Simulation summary

* α-cristobalite SiO₂(101) bearing 4.9 Si–H bonds per nm², recoil ejection of Si from the surface, outward normal impulse on the silicon atom, bound to the surface via 4 oxygen neighbors and recessed 2.36 Å from the highest atom, 1.63 nm² simulation cell at 0 K: r2SCAN molecular dynamics (remark: not checked against measurements) estimated asymptotic outward kinetic energy of SiO for an initial recoil energy of 30.41 eV 0.84 eV